First-principles data

TiN (100), bare, reaction [C4H9S]* + ZrCl4 → Cl* + [C4H9S]ZrCl3 at a full inhibitor layer of butanethiol (bound by BuSH → C4H9S* + ½ H2; 5.6 per nm²), supercell area 1.78 nm², p_gas = 10 Pa / transition-state theory on r2SCAN+rVV10 (remark: not checked against measurements; in the adsorbed product the ligand only bridges to the surface; other bonds change too; the reference layer relaxed to a lower form; with estimated vibrations) / −kB d ln k_des/d(1/T) of the gaseous product at 250 °C 1.11 eV / log10(ν_des / s⁻¹) of the gaseous product at 250 °C 19.8 / 250 °C desorption rate constant of the gaseous product, as log10(k/s⁻¹) 9.2
amorphous TiO2 with 4.1×10¹⁴ OH/cm², reaction O-H* + HfCl4 → O-HfCl3* + HCl, supercell area 1.46 nm², p_gas = 10 Pa / transition-state theory on r2SCAN+rVV10 (remark: not checked against measurements; one patch of a glass that a learned potential made; with estimated vibrations) / −kB d ln k_des/d(1/T) of the gaseous product at 250 °C 0.51 eV / log10(ν_des / s⁻¹) of the gaseous product at 250 °C 15.8 / 250 °C desorption rate constant of the gaseous product, as log10(k/s⁻¹) 10.9
amorphous Si3N4 with 4.3 NH2 and 4.3 NH per nm², reaction C5H9O2* + H2 → tBuCOOH + H* at a full inhibitor layer of pivalic acid (bound by tBuCOOH + NH2* → C5H9O2* + NH3; 3.4 per nm²), 1.16 nm² cell, gas at 10 Pa / transition-state theory on optB88-vdW//r2SCAN+rVV10 (remark: r2SCAN+rVV10 missed its lab check on layers' densities and losses; its edge-sharing tetrahedra may be unusually reactive; one patch of a glass that a learned potential made; the slab has a lower form) / −kB d ln k_des/d(1/T) of the gaseous product at 250 °C 1.08 eV / 250 °C desorption rate constant of the gaseous product, as log10(k/s⁻¹) 6.8
amorphous SiO2 with 4.1×10¹⁴ OH/cm², reaction O-H* + MoCp2H2 → O-MoH(C5H5)2* + H2 (MoCp2H2 = bis(cyclopentadienyl)dihydridomolybdenum) at a full inhibitor layer of bis(dimethylamino)dimethylsilane (bound by SiMe2(NMe2)2 + H* → SiC4H12N* + C2H7N; 2.1 per nm²), less one molecule per cell,, supercell area 1.45 nm², p_gas = 10 Pa / transition-state theory on rev-vdW-DF2//r2SCAN+rVV10 (remark: not checked against measurements; one patch of a glass that a learned potential made; the reference layer relaxed to a lower form; the slab has a lower form; with estimated vibrations) / −kB d ln k_des/d(1/T) of the gaseous product at 250 °C 0.00 eV / 250 °C desorption rate constant of the gaseous product, as log10(k/s⁻¹) 12.3
amorphous HfO2 with 6.7×10¹⁴ OH/cm², reaction O-H* + SiMe2(nBu)(NMe2) → O-SiMe2(nBu)* + HNMe2 (SiMe2(nBu)(NMe2) = butyl(dimethylamino)dimethylsilane), supercell area 1.19 nm², p_gas = 10 Pa / transition-state theory on rev-vdW-DF2//r2SCAN+rVV10 (remark: not checked against measurements; one patch of a glass that a learned potential made) / −kB d ln k_des/d(1/T) of the gaseous product at 250 °C 0.74 eV / 250 °C desorption rate constant of the gaseous product, as log10(k/s⁻¹) 9.4
amorphous Al2O3 with 7.2 OH per nm², reaction O-H* + Hf(NO3)4 → O-Hf(NO3)3* + HNO3, 1.11 nm² cell, gas at 10 Pa / transition-state theory on HSE06-D3(BJ)//r2SCAN+rVV10 (remark: not checked against measurements; one patch of a glass that a learned potential made; other bonds change too; the slab has a lower form) / −kB d ln k_des/d(1/T) of the gaseous product at 250 °C 0.43 eV / 250 °C desorption rate constant of the gaseous product, as log10(k/s⁻¹) 12.4
amorphous Ta2O5 with 4.7×10¹⁴ OH/cm², reaction Mo(cht)(CO)3 → Mo(cht)(CO)2* + CO (Mo(cht)(CO)3 = tricarbonyl(cycloheptatriene)molybdenum), supercell area 1.27 nm², p_gas = 10 Pa / transition-state theory on ωB97M-V//r2SCAN+rVV10 (remark: not checked against measurements; one patch of a glass that a learned potential made; other bonds change too; the slab has a lower form) / −kB d ln k_des/d(1/T) of the gaseous product at 250 °C 0.37 eV / 250 °C desorption rate constant of the gaseous product, as log10(k/s⁻¹) 11.8